DFT results

## PbSi₂C₂Sn (space group P3m1)
r²SCAN results
remark: doubtful: it includes the strain energy of another functional's geometry
formation energy: 0.56 eV per atom

## Lu₆AuIn (space group Pm3̄)
PET-MAD-S 1.6 (machine-learned potential) results
formation energy: -0.27 eV per atom

## BiAlSb₂Te₆ (space group R3m)
DFT-LDA results
formation energy: -0.19 eV per atom

## CeLaFe₂Si₂ (space group P4mm)
GGA-PBEsol results
formation energy: -0.64 eV per atom

## SrPbTiSnO₆ (space group P4₂/mmc)
DFT-LDA results
remark: doubtful: it includes the strain energy of another functional's geometry
formation energy: -2.56 eV per atom

## MgZnO2 (space group Pmm2), Pmm2 order
GGA-PBE results
remark: doubtful: it includes the strain energy of another functional's geometry
formation energy: -1.94 eV per atom

## BaCaCu₄O₄ (space group I4̄m2)
GGA-PBEsol results
formation energy: -1.38 eV per atom

## GaAlO₃ (space group R32)
GGA-PBE results
remark: doubtful: it includes the strain energy of another functional's geometry
formation energy: -2.38 eV per atom